crystal  system  theory  remark  orders of magnitude by which uptake on Cu(111) is faster than on SiO₂ at 150 °C  orders of magnitude by which uptake on Cu(111) is faster than on SiO₂ at 250 °C  orders of magnitude by which uptake on Cu(111) is faster than on SiO₂ at 350 °C
clean Cu(111) compared with amorphous SiO₂ with an OH density of 4.1 nm⁻²  initial uptake of (cyclopentadienyl)tris(dimethylamido)hafnium after the inhibitor aniline (100 Pa; a layer with a one-molecule gap in each cell wherever it stays), precursor at 10 Pa  transition-state theory on r²SCAN+rVV10 (no better than guessing on published processes)  this method missed its lab check on sticking probabilities; first steps on ideal surfaces, not a film's selectivity; one patch of a glass that a learned potential made; the slab has a lower form; this approach missed its lab check on selectivity; uptake on Cu(111) is rough  -25.7  -22.1  -0.8